Compound & Space group & Case & Method & Result \\
\hline
W & Im$\bar{3}$m, No. 229 & ordered Bi-for-W substitution (1 per 16 W sites), neutral W$_{15}$Bi supercell, space group Pm-3m & DFT (PBEsol) & mean lattice constant a (of the host's cell) 3.179 Å \\
Ru & P6$_3$/mmc, No. 194 & ordered Mg-for-Ru substitution (1 per 16 Ru sites), neutral Ru$_{15}$Mg supercell, space group P$\bar{6}$m2 & RPBE & mean lattice constant a (of the host's cell) 2.743 Å; mean lattice constant c (of the host's cell) 4.340 Å \\